crystal; symmetry; system; theory; result
SrMg₂InSn; I4mm; [110], [001] shear strain component = +5.4%; DFT-r2SCAN; "mean distance to the nearest neighbour 2.994 Å; shortest distance from Mg to its first shell of neighbours 2.887 Å; longest distance from Mg to its first shell of neighbours 2.958 Å"
Al₃As₂Sb; I-4m2; biaxially strained by +2.25% in the (110) plane, cell otherwise fixed; DFT-r2SCAN; "mean distance to the nearest neighbour 2.548 Å; shortest distance from Sb to its first shell of neighbours 2.663 Å; longest distance from Sb to its first shell of neighbours 2.663 Å"